Calculated properties

We ran r2SCAN on cubic ZnRu16V8Ge7 (space group Fm-3m) and found that its shear modulus is 123 GPa and its Young's modulus is 319 GPa. We ran r2SCAN on hexagonal Ti3Se4 (space group P63/m) and found that its shear modulus is 41 GPa and its Young's modulus is 98 GPa. We ran r²SCAN+U on tetragonal SCBO (space group I-42m) and found that its shear modulus is 34 GPa and its Young's modulus is 90 GPa. We ran r2SCAN on tetragonal Ni9WTa2 (space group I4/mmm) and found that its shear modulus is 107 GPa and its Young's modulus is 282 GPa.